crystal	symmetry	method	reflectivity for light of wavelength 450 nm [%]	reflectivity for light of wavelength 550 nm [%]	reflectivity for light of wavelength 633 nm [%]	reflectivity for light of wavelength 650 nm [%]
DyPdSb	P6₃mc	DFT-r2SCAN	49	47	44	44